Task: estimate the PBEsol result for a Mo-for-Sc substitution in AlB2-type scandium diboride [P6/mmm] (1 out of 18).
Answer: DOS within ~0.4 eV of E<sub>F</sub> 0.270 states/eV per atom

Task: estimate the HSE06 result for an As-for-Ge substitution in Ca<sub>3</sub>Ge<sub>2</sub>In<sub>3</sub>Pd [P31m] (1 out of 6) (remark: doubtful: the k-mesh, or the interpolation on it, may be too coarse).
Answer: DOS within ~0.4 eV of E<sub>F</sub> 0.211 states/eV per atom

Task: estimate the optB88-vdW result for a Pd-for-Pt substitution in Al<sub>4</sub>Pt<sub>3</sub>Rh [R3] (1 out of 12) (remark: doubtful: it includes the strain energy of another functional's geometry).
Answer: ΔE<sub>sub</sub> 0.24 eV

Q: What does HSE06 give for a Ni-for-Au substitution in AuMg<sub>3</sub> [P31m] (1 out of 18)?
A: The DOS within ~0.4 eV of E<sub>F</sub> is 0.252 states/eV per atom.